Task: estimate the r2SCAN result for Mn4Zn3Ga2 (No. 139).
Answer: net spin moment 0.0 μB per atom

Task: estimate the r2SCAN result for Ba2CuO2(BO3) (No. 10).
Answer: net spin moment 0.0 μB per atom

Task: estimate the PBEsol result for Mg15Ni7Al8O15 (No. 123).
Answer: atomic volume 10 Å3/atom

Task: estimate the r2SCAN+U result for Fe20TiO32 (No. 155).
Answer: highest magnetic moment on any atom 3.93 μB, saturation magnetization 0.40 T and energy gain of the FM state over the most stable alternative spin configuration -270 meV per magnetic atom

Q: What does r2SCAN give for Tc2ZnSi3 (P4mm)?
A: The net spin moment is 0.0 μB per atom.

Task: estimate the r2SCAN result for ScMo (No. 129).
Answer: computed band gap 0.0 eV

Q: What does r2SCAN+U give for inverse spinel CuCo2O4 (No. 74)?
A: The atomic volume is 10 Å3/atom.

Task: estimate the r2SCAN result for Ca3NbO5 (No. 2).
Answer: atomic volume 14 Å3/atom

Task: estimate the r2SCAN+U+rVV10 result for CoWO3(CO3) (No. 146) (remark: the magnetic order is undecided).
Answer: highest magnetic moment on any atom 2.60 μB, saturation magnetization 0.00 T and energy gain of the FM state over the most stable alternative spin configuration 0.0 meV per magnetic atom

Task: estimate the r2SCAN+rVV10 result for CsBiSe2 (No. 15).
Answer: density 5.12 g cm⁻³, formation energy ΔE_cp relative to the most competing phases 81 meV/atom and energy of cohesion 3.03 eV atom⁻¹

Task: estimate the r2SCAN result for In6O8(O2) (P21/c).
Answer: E_f -1.6 eV atom⁻¹

Task: estimate the r2SCAN result for SnSi3 (No. 194).
Answer: atomic volume 24 Å3/atom

Task: estimate the r2SCAN result for InAl3O6 (No. 14).
Answer: atomic volume 11 Å3/atom

Task: estimate the r2SCAN+U result for ZnFeScO4 (No. 91).
Answer: atomic volume 11 Å3/atom

Q: What does r2SCAN give for BaCe2O2N2 (R-3m)?
A: The density is 6.84 g cm⁻³, the formation energy ΔE_cp relative to the most competing phases is 105 meV/atom and the energy of cohesion is 5.92 eV atom⁻¹.

Q: What does r2SCAN give for TiRuO4 (No. 109)?
A: The atomic volume is 11 Å3/atom.

Q: What does r2SCAN+U give for MnRhZrO5 (No. 9)?
A: The E_f is -2.3 eV atom⁻¹.

Q: What does r2SCAN+rVV10 give for CoAlCrBSe6 (No. 143)?
A: The E_f is -0.5 eV atom⁻¹.

Q: What does r2SCAN give for LiSrCuO2 (No. 2)?
A: The density is 4.62 g cm⁻³, the formation energy ΔE_cp relative to the most competing phases is 44 meV/atom and the energy of cohesion is 4.53 eV atom⁻¹.

Task: estimate the r2SCAN+rVV10 result for Hf3Se4 (Pnnm).
Answer: E_f -1.4 eV atom⁻¹

Q: What does an optimally tuned hybrid (PBE-based) give for Sn2ClF3 (No. 198)?
A: The tuned short-range Hartree–Fock exchange fraction is 38.2 % and the quadratic spread of the Wannier function used to tune the functional is 1.57 Å².

Task: estimate the r2SCAN+rVV10 result for Bi2PdHfO6 (No. 166) (remark: the magnetic order is undecided).
Answer: net spin moment 0.0 μB per atom

Task: estimate the r2SCAN result for ScMn2Al (No. 139).
Answer: shear modulus of elasticity 52 GPa and Young's modulus E 128 GPa

Q: What does r2SCAN give for Mg3ScN3 (No. 166)?
A: The atomic volume is 13 Å3/atom.